| compound | space group | system | functional | remark | result |
|---|---|---|---|---|---|
| La₄Ir₃Ga | Pmm2, No. 25 | Pt_Ir defect (site 2 of 3), sublattice concentration 1/12 | PBEsol | - | substitution energy -1.00 eV |
| ZrTe₂ | C2/m, No. 12 | (0 1 0)-oriented surface, 11.6 Å thin film | PET-MAD-S 1.6 (machine-learned potential) | - | surface energy σ 0.89 J/m^2 |
| ordered In₀.₅Al₀.₅P₀.₅As₀.₅ | Pmm2, No. 25 | - | LDA | doubtful: it includes the strain energy of another functional's geometry | E_f -0.35 eV per atom |
| Sc2Rh6B | Fm-3m | neutral B interstitial, 36-atom cell | HSE06 | - | density of states within about 0.4 eV of the Fermi energy 0.505 states/eV per atom |
| Cs₂Ga₂As₂O | C2/m, No. 12 | - | r²SCAN | - | lattice constant a 12.36 Å; b-axis lattice constant 4.118 Å; cell length c 8.552 Å; ρ_calc 5.052 g/cm^3; average nearest-neighbour interatomic distance 2.454 Å; β (conventional cell) 120.4 ° |
| RuH | Fm3̄m, No. 225 | (1 1 0)-oriented surface, 11.2 Å thin film | r²SCAN | - | surface energy σ 2.39 J/m^2 |
| Ta₄HfB₆ | P2/m, No. 10 | - | SevenNet-0 (machine-learned potential) | - | cell volume per atom 11.0 Å³/atom |
| ZrV₂ | P6₃/mmc, No. 194 | Mo_V defect (site 2 of 2), sublattice concentration 1/24 | r²SCAN | - | substitution energy -0.65 eV |
| Fe₅Ge₃ | P6₃/mcm, No. 193 | Al_Ge defect, sublattice concentration 1/12 | PBEsol | - | density of states within about 0.4 eV of the Fermi energy 0.931 states/eV per atom; near-E_F spin polarization -56.74 %; total magnetization of the cell 35.06 μ_B; largest on-site spin moment 2.321 μ_B |
| Pb₄SnS₄Te | R3m, No. 160 | (112̄0)-oriented surface, 4.2 Å thin film | rSCAN | - | VBM depth below vacuum 4.73 eV |
| CaPd₂GaGe | P4/nmm, No. 129 | (1 0 0)-oriented surface, 4.2 Å thin film | r²SCAN | - | surface energy σ 1.02 J/m^2 |
| PbRuTeO6 | P312 | (11-20) surface, 5.3 Å film | MACE-MPA-0 (machine-learned potential) | - | surface energy σ 0.38 J/m^2 |
| CaRu₂P₂ | I4/mmm, No. 139 | V_Ca× defect, 25-site supercell, all Δμ = 0 relative to the elemental phases | HSE06 | doubtful: it includes the strain energy of another functional's geometry | formation energy E_f 3.34 eV |
| Sc₃PdO | - | slab model of the (100) surface, approximately 9 Å thick, indexed in the unit cell of the ordered structure | HSEsol+SOC | - | electron work function 2.94 eV |
| Cr₃Pd₇ | C2/m, No. 12 | (0 1 0)-oriented surface, 7.7 Å thin film | PBEsol | not the ground state | density of states within about 0.2 eV of the Fermi energy 1.145 states/eV per atom; near-E_F spin polarization 69.90 %; largest on-site spin moment 3.530 μ_B |
| La2Pt4CuSi3 | C222 | - | rev-vdW-DF2 | - | density of states within about 0.4 eV of the Fermi energy 0.522 states/eV per atom |
| TiAu₂Cu | P4/mmm, No. 123 | - | LDA | doubtful: it includes the strain energy of another functional's geometry | E_f -0.26 eV per atom |
| La₄Zn₃Ga | R3̄m, No. 166 | - | PBEsol | without LO-TO splitting | maximum zone-center phonon frequency (no LO-TO splitting) 129 1/cm |
| In2Al3N5 | C2 | neutral N vacancy (next to 2 Al), 30-atom cell, from the pure elements | PET-OMAD-S (machine-learned potential) | - | formation energy E_f 2.55 eV |
| ordered Mg₀.₅Cd₀.₂₅Hg₀.₂₅Te | P3m1, No. 156 | - | HSE06 | - | E_f -0.74 eV per atom |
| Y₂Mn₂ReNiSi₄ | I4̄, No. 82 | - | HSE06 | - | magnetization M 0.76 Bohr magnetons per atom |
| Ge7S3Se4 | Cm | neutral Ge vacancy (site 5 of 7), 42-atom cell | PBEsol | - | average outward displacement of the defect's nearest neighbors 0.127 Å; displacement d_max of the most displaced host atom 0.231 Å |
| CaBi₂O₄ | C2/m, No. 12 | (0 0 1)-oriented surface, 12.2 Å thin film | r²SCAN | - | calculated electronic band gap 2.48 eV |
| LaRuNiGa2 | P4/nmm | - | LDA | doubtful: it includes the strain energy of another functional's geometry | E_f -0.48 eV per atom |